Calculated properties

pristine monoclinic HfO2(001), O atom (bonded to C; 3.7 Å above the adsorbate-free surface's top heavy atom) of intact adsorbed Mo(CO)6, at a coverage of 0.95/nm² by HSE06 ΔSCF on r2SCAN+rVV10 geometries (remark: not checked against measurements; the surface is metastable, as it has a lower form; a bond of the surface opens) → ΔEB(O 1s) vs. O bonded to C in gas-phase molybdenum hexacarbonyl -0.83 eV
amorphous In-Ga mixed oxide with a molar In-to-Ga ratio of 1:5, O atom (neighbours Ga at 1.84 Å (which has 4 O), Ga at 1.84 Å (4 O), In at 2.26 Å (6 O)), defect-free, melt-quenched sample 3 by r2SCAN ΔSCF (remark: not checked against measurements; a learned potential made the glass) → O 1s binding energy relative to the average for oxygen in the defect-free film -0.08 eV
α-quartz SiO2 (P3221), Hf on Si's site next to interstitial Cu, charge +1, atom: O with 1 Si at 1.63 Å, 1 Hf at 1.97 Å and 1 Cu at 2.05 Å, 2.0 Å from the defect by r2SCAN ΔSCF (remark: such values missed their lab check) → binding-energy shift of the O 1s photoemission peak from its position in the defect-free material 0.62 eV, O 1s BE shift due to initial-state effects, relative to the perfect lattice 1.40 eV, final-state term of the O 1s CLS (referenced to the defect-free bulk) -0.78 eV